{"compound": "monoclinic Li3Ni4Al3O10", "space_group": "#10", "method": "r2SCAN+U", "highest magnetic moment on any atom [μB]": 1.66, "magnetization [T]": 0.00, "energy by which FM order is favored over the best competing order [meV per magnetic atom]": -106}
{"compound": "orthorhombic CeFeSi2", "space_group": "#63", "method": "PBE", "net spin moment [μB/atom]": 0.00}
{"compound": "KTiF5", "space_group": "Imm2", "method": "r2SCAN", "density [g/cm^3]": 2.42, "cohesive energy [eV per atom]": 4.98}
{"compound": "rhombohedral LiZr2N3", "space_group": "#160", "method": "r2SCAN", "calculated VBM–CBM gap [eV]": 2.37}
{"compound": "CsCr2F6", "space_group": "Imma", "method": "HSE06", "net spin moment [μB/atom]": 0.78}
{"compound": "rhombohedral K2LiInF6", "space_group": "#146", "method": "PBE0", "calculated VBM–CBM gap [eV]": 8.27}
{"compound": "InAlS3", "space_group": "R-3", "method": "r2SCANh", "formation energy per atom [eV per atom]": -0.99}
{"compound": "tetragonal TbNi2Sb2", "space_group": "#129", "method": "r2SCAN", "density [g/cm^3]": 9.00, "ΔE vs. competing phases [meV/atom]": 93, "density of states at the Fermi level [per eV per atom]": 0.39}
{"compound": "Os3Sn7", "space_group": "Im-3m", "method": "PBE", "net spin moment [μB/atom]": 0.00}
{"compound": "tetragonal BiTaO4", "space_group": "#141", "expt.": "BiTaO4 (phase not stated): density = 9.149 g/cm³ (from XRD lattice parameters)", "method": "r2SCAN", "density [g/cm^3]": 7.98, "ΔE vs. competing phases [meV/atom]": 185, "cohesive energy [eV per atom]": 5.81}
{"compound": "monoclinic Mg5CdS6", "space_group": "#8", "method": "r2SCANh", "net spin moment [μB/atom]": 0.00}
{"compound": "triclinic CsNaLa3F11", "space_group": "#1", "method": "PBE", "cell volume per atom [Å³ per atom]": 18.2}